Computed values

RbSO2H [No. 12], fluorine-on-oxygen substitution (site 2 of 3), 1 out of 16; mBEEF (remark: doubtful: it includes the strain energy of another functional's geometry); substitution energy: 0.88 eV
CsSbF4 [C2], Br substituting for F (1-fold site), 1 in 16; DD-PBE0; theoretical widest gap near the Fermi level: 7.448 eV; theoretical gap between filled and empty levels: 7.448 eV
Al2AgTi [No. 99], (110) slab, 4.2 Å thick; MS-B86bl; density of states within about 0.2 eV of the Fermi level: 0.910 states/eV per atom
BaPdAuGe2 [Cmme], Sr substituting for Ba, 1 in 6; r2SCAN; substitution energy: -0.07 eV
Fe3Al4 [C2/m], neutral C interstitial, 42-atom cell, Al-rich; MACE-MPA-0 (machine-learned potential); defect formation energy: 1.44 eV
RuIr [Cm], Au substituting for Ru (site 5 of 5), 1 in 15; PBEsol; density of states within about 0.4 eV of the Fermi level: 0.955 states/eV per atom
PtScMg [No. 157], gold-on-platinum substitution (next to 6 Mg and 3 Sc), 1 out of 18; MACE-MPA-0 (machine-learned potential); substitution energy: 0.84 eV
NiCoCaGe2 [No. 119], neutral germanium vacancy, 25-atom cell, chemical potentials of the pure elements; HSE06 (remark: doubtful: it includes the strain energy of another functional's geometry); defect formation energy: 1.84 eV
AlWNbTi [No. 216]; PBEsol; density of states within about 0.2 eV of the Fermi level: 0.328 states/eV per atom; mean Fermi velocity: 2.009 10⁵ m/s; shear modulus (Hill average): 58.74 GPa; Young's modulus (Hill average): 159.3 GPa; elastic constant C11: 230.5 GPa; elastic constant C12: 161.0 GPa
Sc4TlIn3Se8 [R-3m]; LDA (remark: doubtful: it includes the strain energy of another functional's geometry); energy of mixing from ScInSe2 and ScTlSe2 in the R-3m structure: 0.450 meV/atom
AlNi2P [No. 14], (010) slab, 13.6 Å thick; MACE-MPA-0 (machine-learned potential); surface energy: 1.49 J/m²
A15 Mo3Ge, zinc-on-molybdenum substitution, 1 out of 24; r2SCAN; density of states within about 0.4 eV of the Fermi level: 0.495 states/eV per atom
SiCl2 [No. 62], bismuth-on-silicon substitution, 1 out of 8; r2SCAN+D3(BJ) (remark: doubtful); net spin moment of the cell: 0.324 μB; largest spin moment on one atom: 0.027 μB
PdTi10Sb5 [No. 5], neutral antimony vacancy (next to 10 Ti), 32-atom cell, chemical potentials of the pure elements; HSE06 (remark: doubtful: it includes the strain energy of another functional's geometry); defect formation energy: 4.57 eV
ZnNi2Sc [No. 123]; r2SCAN (remark: doubtful); mean Fermi velocity: 4.594 10⁵ m/s
Al8Mn4Sc [No. 139], neutral aluminum vacancy (14-fold site), 26-atom cell, chemical potentials of the pure elements; HSE06 (remark: doubtful: it includes the strain energy of another functional's geometry); defect formation energy: -4.70 eV
Au2Ca4Sr [No. 11], (100) slab, 7.6 Å thick; HSE06 (remark: doubtful: it includes the strain energy of another functional's geometry); surface energy: 0.55 J/m²
SnAgMg [No. 216]; LAK; density of states within about 0.4 eV of the Fermi level: 0.343 states/eV per atom
InAl5Zr12N6 [No. 189]; PET-OMat-S (machine-learned potential); volume: 16.8 Å³ per atom
YRuSb2 [P4/nmm]; r2SCAN; density of states within about 0.2 eV of the Fermi level: 0.364 states/eV per atom
ZrTi4Se10 [P-3m1], neutral Se interstitial, 45-atom cell; rVV10; density of states within about 0.4 eV of the Fermi level: 0.406 states/eV per atom
InPd3 [No. 221], iron-on-indium substitution, 1 out of 8; HISS; density of states within about 0.4 eV of the Fermi level: 0.440 states/eV per atom; spin polarisation near the Fermi level: -10.48 %; net spin moment of the cell: 4.075 μB; largest spin moment on one atom: 3.974 μB
AlNi2V [No. 123], (110) slab, 3.7 Å thick; PBEsol; surface energy: 2.27 J/m²
Ba2Ir3O8 [C2/m], neutral Ir interstitial, 26-atom cell, from the pure elements; LDA (remark: doubtful: it includes the strain energy of another functional's geometry); defect formation energy: 3.72 eV
PtNi5Al6 [P4/mmm], neutral Al vacancy (site 3 of 3), 48-atom cell; HSE06; density of states within about 0.4 eV of the Fermi level: 0.310 states/eV per atom
Ga5NiU [No. 123], neutral antisite gallium on the nickel sublattice, 28-atom cell, chemical potentials of the pure elements; PBEsol (remark: not the ground state); defect formation energy: 1.84 eV
HfTiNi2Cu2Ga2 [P-4m2], neutral Ga-on-Ti antisite, 32-atom cell, from the pure elements; PBEsol; defect formation energy: 1.40 eV
NaTl2CrCl6 [P-3m1], (11-20) surface, 10.3 Å film; r2SCAN; theoretical band gap: 2.47 eV
Nb8CN4 [No. 123], silicon-on-carbon substitution, 1 out of 4; HSEsol; density of states within about 0.4 eV of the Fermi level: 0.505 states/eV per atom
Cs4BeP2 [R-3m], (10-10) surface, 8.6 Å film; HSE06; theoretical smallest direct gap: 0.623 eV
Ga3InSe4Te4 [No. 1]; HSE06; mean distance from In to its 4 nearest neighbours: 2.775 Å
NiCu3 [P4/mmm], neutral Ni-on-Cu antisite (next to 12 Cu), 32-atom cell; r2SCAN+rVV10; density of states within about 0.4 eV of the Fermi level: 0.750 states/eV per atom